First-principles data

Q: What does r2SCAN+rVV10 give for a polar Pca2_1 Hf₀.₅Zr₀.₅O₂(001) slab between the (110) faces of two tungsten electrodes shorted together (8 cation planes thick, ordered alloy, bcc W strained to fit the film, abrupt single-domain model, polarization counted from cubic fluorite, polarized from bottom to top, with one added H atom in the bottom electrode, one per 79 Å², neutral cell) (remark: not checked against measurements)?
A: The formation energy of the added H (relative to H2 at 0 K, uncorrected) is 0.55 eV, the number of electrons that the defect gives the bottom electrode's own atoms (Bader) is -0.44, the number of electrons that the defect gives the top electrode's own atoms (Bader) is -0.02, the Bader charge of the added H is -0.48 e and the depth of the added H past the electrode's first metal plane is 0.53 Å.

Task: estimate the LDA on r2SCAN+rVV10 geometries result for a shorted capacitor of wurtzite Al0.67Sc0.33N (0001) between Pt(111) electrodes (8 cation planes thick, ordered alloy with zigzag chains of the rarer cation, fcc Pt strained to fit the film, abrupt single-domain model, polarized from bottom to top, with one added H atom in the bottom electrode, one per 55 Å², neutral cell) (remark: not checked against measurements).
Answer: formation energy of the added H (relative to H2 at 0 K, uncorrected) 0.01 eV

Q: What does LDA on r2SCAN+rVV10 geometries give for a short-circuited TiN(111)/Al₀.₆₇Sc₀.₃₃N(0001)/TiN(111) capacitor with a wurtzite film and Ti-terminated electrodes (8 cation planes thick, ordered alloy with zigzag chains of the rarer cation, rock-salt TiN strained to fit the film, abrupt single-domain model, polarized from bottom to top, with one added H atom in the top electrode, one per 55 Å², neutral cell) (remark: not checked against measurements; the electrode is strained by up to 5.6%)?
A: The formation energy of the added H (relative to H2 at 0 K, uncorrected) is 2.36 eV.

Task: estimate the r2SCAN+rVV10 result for a shorted capacitor of polar (Pca21) Hf0.5Zr0.5O2 (001) between Mo(110) electrodes (8 cation planes thick, ordered alloy, bcc Mo strained to fit the film, abrupt single-domain model, polarization counted from cubic fluorite, polarized from bottom to top, with one added H atom in the bottom electrode, one per 79 Å², neutral cell) (remark: not checked against measurements).
Answer: formation energy of the added H (relative to H2 at 0 K, uncorrected) 0.06 eV, number of electrons that the defect gives the bottom electrode's own atoms (Bader) -0.45, number of electrons that the defect gives the top electrode's own atoms (Bader) 0.00, Bader charge of the added H -0.47 e and depth of the added H past the electrode's first metal plane 0.95 Å